Calculated properties

compound, symmetry, system, functional, remark, result
As2Se3, "C2/m, No. 12", "tellurium-on-selenium substitution, at the 4i position with 3 As nearest neighbours, average bond length 2.62 Å, with elemental reservoirs", r2SCAN+rVV10 with HSE06 band edges, a lower state may be missing; not checked against measurements, formation energy with the Fermi level at midgap 0.17 eV; favored charge state for the Fermi level at the gap center 0.00 e
GaN, -, "iron interstitial, net magnetization 4 μB (q = +2), 3 μB (q = +1)", HSE06, -, (+2/+1) CTL above the VBM 1.81 eV; (+2/+1) CTL below the CBM 1.40 eV
AlN, -, "hafnium-on-aluminum substitution, net magnetization 1 μB (q = 0), 2 μB (q = -1)", r2SCAN, the spin is unsure, "mass-weighted displacement ΔQ between charge states 0 and -1 2.32 amu^½ Å; largest atom displacement on changing charge state, 0/-1 0.14 Å"
"hydroxylated α-Al2O3(0001), with 15.3 bridging OH per nm², then modified (added HF: 0.7 per nm²)", -, "recoil ejection of F from the surface, 1.37 nm² slab at 0 K, F launched along the outward normal from 3.22 Å below the top atom, 2 bonds to substrate Al", PBEsol on r2SCAN geometries, not checked against measurements, "E_removal (neutral F to infinite separation, unrelaxed) 7.84 eV"